PBEsol gives a neutral Al-on-Hf antisite defect (14-fold site) in AlRu4Hf3 in R-3m (32-atom cell) a DOS within ~0.4 eV of EF of 0.473 states/eV per atom. PBEsol gives Al4PtCuMo8Nb2 in Cm a DOS within ~0.4 eV of EF of 0.592 states/eV per atom, a highest Γ-point phonon frequency of the simulation cell of 373.4 cm^-1 and a mixing enthalpy with respect to Pm NbMo4CuAl2 and Pm NbMo4PtAl2 of -9.761 meV/atom.